Computed values

In4GaP2Sb3 (P1), neutral P vacancy (next to 4 In), 30-atom cell; r²SCAN; average displacement of first-nearest-neighbor atoms away from the defect site: -0.194 Å; maximum displacement of a host atom from its unrelaxed position: 1.045 Å
Au2Ag6Sb(010) surface (No. 71), 17.4 Å film; HISS; D(E) averaged from about 0.2 eV below to about 0.2 eV above E_F: 0.255 states/eV per atom